Calculated properties

Compound; System; Method; Remark; Quadrupole coupling C_Q of ⁷¹Ga [MHz]
a-InGaZnO₄ model prepared by cooling at 3 K/ps; "Ga atom (bonded to 4 O; 3.80 Å from the defect) at interstitial H (charge +1; as a hydroxyl; nearest metals Ga at 2.3 Å, Ga at 2.6 Å, In at 2.8 Å, In at 3.1 Å and In at 3.1 Å)"; HSE06 on r2SCAN geometries; "such values missed their lab check; a learned potential made the glass"; 20.2